## BaAu2SnS2Se2 (C2)
DFT-HSE06 results
lowest optical phonon at the zone centre (negative if imaginary): 33.10 cm⁻¹